RbTl$_2$InBr$_4$ (#10), neutral thallium-on-bromine antisite (next to 1 In, 2 Rb and 3 Tl), 32-atom cell | RS-DDH | calculated HOMO-LUMO energy gap ΔE$_{HL}$ 0.620 eV
RbH2SeI (Pmma), Br substituting for I, 1 in 8 | DFT-r2SCAN | calculated largest energy gap near the Fermi level 4.056 eV | calculated HOMO-LUMO energy gap ΔE$_{HL}$ 4.056 eV